DFT results

Formula  Case  Theory  Remark  Result
hydroxylated α-Al2O3(0001), with 15.3 bridging OH per nm²  reaction O-AlMe2* + N2O → O-AlMe(OMe)* + N2 (oxidant's insertion; following O-H* + AlMe3 → O-AlMe2* + CH4; the grafted Al is bonded to one O and one OH of the surface), 1.37 nm² cell  transition-state theory on rev-vdW-DF2//r2SCAN+rVV10  not checked against measurements  log10[k(300 °C)/s⁻¹], starting from the adsorbed state 0.2; log10[k(400 °C)/s⁻¹], starting from the adsorbed state 2.0
α-cristobalite SiO2(101) with a single-silanol density of 4.9 nm⁻²  reaction O-SiH2(NHtBu)* + iPrOH → O-SiH2(OiPr)* + tBuNH2 (co-reactant's ligand exchange; following O-H* + SiH2(NHtBu)2 → O-SiH2(NHtBu)* + tBuNH2; the grafted Si is bonded to one O of the surface), lateral cell size 1.63 nm²  transition-state theory on RPBE//r2SCAN+rVV10  r2SCAN+rVV10 missed its lab check on barriers; a higher saddle may lie on the way  base-10 log of the elementary-step rate constant, in s⁻¹, from the adsorbed initial state at 100 °C -2.1; base-10 log of the elementary-step rate constant, in s⁻¹, from the adsorbed initial state at 200 °C 0.9; base-10 log of the elementary-step rate constant, in s⁻¹, from the adsorbed initial state at 300 °C 2.8; base-10 log of the elementary-step rate constant, in s⁻¹, from the adsorbed initial state at 400 °C 4.1
Ge(100)-(2×1) with 0.5 ML OH and 0.5 ML H, one of each per dimer, every OH on the same side of the dimer row  reaction O-H* + SiH2Cl2 → O-SiH2Cl* + HCl (first ligand exchange), lateral cell area of 1.28 nm²  transition-state theory on rev-vdW-DF2//r2SCAN+rVV10  r2SCAN+rVV10 missed its lab check on barriers  log10[k(300 °C)/s⁻¹], starting from the adsorbed state 10.5; log10[k(400 °C)/s⁻¹], starting from the adsorbed state 10.9
otherwise clean Si(001)-2×1  reaction SiH2Cl* → SiHCl* + H* (decomposition of an adsorbed fragment; the group's H moves to a surface Si atom that is three or more bonds from its site, and its Si atom bonds to a surface Si atom that is two bonds from its site) at the two atoms of one dimer (Si-SiH2Cl and Ge-Cl), 2.36 nm² cell  transition-state theory on HSE06-D3(BJ)//r2SCAN+rVV10  r2SCAN+rVV10 missed its lab check on barriers; a bare dimer is flat rather than buckled in some state; a spin crossing wasn't calculated; its electronic state is in doubt; may be too high, as neighbouring dimers tilt alike at a saddle; the reference surface relaxed to a lower form  log10(k/s⁻¹) at 400 °C 5.3
(0001)-oriented β-Si3N4 covered by NH2 and NH species at respective areal densities of 6.0 and 6.0 per nm²  etch step (*N)SnF3 + HF(g) → *NH + SnF4(g) (HF breaking the last Sn-N back bond; once the site has reacted with 2 HF; Sn in place of the reacting Si atom; the site also has a dative bond to *NH; the site also has a dative bond to *NH2), 1.50 nm² slab model  transition-state theory on rev-vdW-DF2//r2SCAN+rVV10  r2SCAN+rVV10 missed its lab check on barriers; the products lie above the transition state  log base 10 of the per-second reaction rate constant of the adsorbed species at 25 °C -8.8; log base 10 of the per-second reaction rate constant of the adsorbed species at 250 °C 0.4; log base 10 of the per-second reaction rate constant of the adsorbed species at 600 °C 5.3
clean 2×1-reconstructed Si(001)  reaction SiH3Cl(g) → SiH2Cl* + H* (dissociative adsorption) at facing atoms of two dimer rows (bare Si and bare Si), lateral cell size 2.36 nm²  transition-state theory on rev-vdW-DF2//r2SCAN+rVV10  r2SCAN+rVV10 missed its lab check on barriers  base-10 log of the elementary-step rate constant, in s⁻¹, from the adsorbed initial state at 800 °C 10.8; base-10 log of the elementary-step rate constant, in s⁻¹, from the adsorbed initial state at 1000 °C 10.9